AlMgLa2Te5 (Cmc21) by r2SCAN+rVV10 -> electronic density of states at the Fermi level N(EF) 0.25 per eV per atom
La8MgZn2 (C2/m) by r²SCAN -> electronic density of states at the Fermi level N(EF) 0.97 per eV per atom
Al5AgSc6 (Cmmm) by r²SCAN -> electronic density of states at the Fermi level N(EF) 0.52 per eV per atom
Ni4TiAs2 (P42/mnm) by r²SCAN -> electronic density of states at the Fermi level N(EF) 0.70 per eV per atom
In5Ni2Y (Immm) by r²SCAN -> electronic density of states at the Fermi level N(EF) 0.35 per eV per atom
Mg3Hf5 (Pmm2) by r²SCAN -> electronic density of states at the Fermi level N(EF) 0.65 per eV per atom
VTi4Ge3 (I4/mcm) by r²SCAN -> electronic density of states at the Fermi level N(EF) 0.54 per eV per atom
Rh4ScY3 (P4/mmm) by r²SCAN -> electronic density of states at the Fermi level N(EF) 0.38 per eV per atom